Q: What does DFT (r2SCAN) give for KLaSn (No. 129)?
A: The formation energy is -0.5 eV/atom.

Task: estimate the DFT (r2SCAN) result for AgAsMoO₆ (No. 62).
Answer: formation energy -1.5 eV/atom

Task: estimate the r²SCAN+rVV10 result for Ca₂H₂Zn (No. 139).
Answer: formation energy -0.4 eV/atom

Q: What does DFT (r2SCAN) give for Al₅Pd (No. 140)?
A: The formation energy is -0.3 eV/atom.

Task: estimate the r²SCAN+rVV10 result for Be₂F₅Li (No. 15).
Answer: formation energy -3.4 eV/atom

Q: What does r²SCAN+rVV10 give for BiRb₂SbTe₄ (No. 10)?
A: The formation energy is -0.7 eV/atom.

Task: estimate the r²SCAN+rVV10 result for BrTe₄Tl₂ (No. 65).
Answer: formation energy -0.3 eV/atom

Task: estimate the DFT (r2SCAN) result for In₃Li₂ (No. 164).
Answer: formation energy -0.2 eV/atom

Task: estimate the PBE0 result for F₃Ge (No. 11).
Answer: formation energy -2.3 eV/atom

Q: What does DFT (r2SCAN) give for GaRu₂V (No. 63)?
A: The formation energy is -0.5 eV/atom.

Q: What does hybrid DFT (HSE06) give for Ca₂H₆Ir (No. 225)?
A: The formation energy is -0.6 eV/atom.

Task: estimate the DFT (r2SCAN) result for CdCu₂Ga₂Te₅ (No. 5).
Answer: formation energy -0.4 eV/atom

Task: estimate the DFT (r2SCAN) result for WAlC2 (P-6m2).
Answer: formation energy 0.2 eV/atom

Task: estimate the DFT (r2SCAN) result for Hf2CS MAX phase (P63/mmc).
Answer: formation energy -1.5 eV/atom

Q: What does DFT (r2SCAN) give for B₂NbV (No. 38)?
A: The formation energy is -0.8 eV/atom.

Q: What does r²SCAN+D4 give for LaIO4 (Pc)?
A: The formation energy is -1.9 eV/atom.